- Ruddlesden-Popper Sr4Ti3O10 supercell (2 f.u.) containing 1 La on the Sr sublattice and 1 Sc on the Ti sublattice, stress-free P1 structure, lowest-energy arrangement identified: r2SCAN+rVV10 (remark: not checked against measurements; the Ruddlesden-Popper cell can't hold tilts that may lower it) La effective coordination number 9.6, maximum deviation of lanthanum from its ideal crystallographic position 0.10 Å, average distance from Ti to its bonded neighbors 1.952 Å, smallest nearest-neighbor distance around Ti 1.910 Å, Ti effective coordination number 5.9, maximum deviation of titanium from its ideal crystallographic position 0.11 Å
- orthorhombic antipolar ZrO2 (space group No. 61, Pbca) containing lanthanum on 6.25% of its cation sites and charge-balancing oxygen vacancies on 1.56% of its O sites, epitaxially strained to the (111) plane of the polar phase at -2% biaxial strain, in its own lowest-energy orientation, single Zr30La2O63 SQS: r2SCAN+rVV10 effective coordination number of lanthanum 6.4, mean bond length at La sites 2.369 Å, effective coordination number of zirconium 6.7, mean bond length at Zr sites 2.134 Å, effective coordination number of oxygen 3.4, mean bond length at O sites 2.138 Å
- orthorhombic Pbca (antipolar) ZrO2 doped with La at a 6.25% cation-site fraction and O-deficient through 1.56% compensating and 3.12% uncompensated O-site vacancies, 0 GPa, Zr30La2O61 quasirandom supercell, single configuration: r2SCAN+rVV10 effective coordination number of lanthanum 6.1, mean bond length at La sites 2.417 Å, effective coordination number of zirconium 6.5, mean bond length at Zr sites 2.145 Å, effective coordination number of oxygen 3.3, mean bond length at O sites 2.149 Å
- antipolar orthorhombic (Pbca) ZrO2 with La on 6.25% of the cation sites and Nb on 6.25% of the cation sites, clamped to the polar phase's (001) plane at 0% biaxial strain, in its own lowest orientation, one quasi-random Zr28La2Nb2O64 cell: r2SCAN+rVV10 effective coordination number of lanthanum 6.9, mean bond length at La sites 2.379 Å, effective coordination number of zirconium 6.8, mean bond length at Zr sites 2.151 Å, effective coordination number of niobium 6.7, mean bond length at Nb sites 2.055 Å